Simulation summary

low-cristobalite SiO$_2$(101) (single-silanol coverage: 4.9 nm⁻²), band of the O-H stretch of hydrogen-bonded OH bonded to Si (the 3rd highest in wavenumber of 3 such; one mode per cell) at the reacting site after the step O-H* + Si(nPr)(OMe)3 → O-Si(OMe)3* + C3H8, 1.6 nm² surface cell by rev-vdW-DF2 (remark: such values missed their lab check in r2SCAN+rVV10; the product may have lower forms) -> harmonic wavenumber 3202 cm-1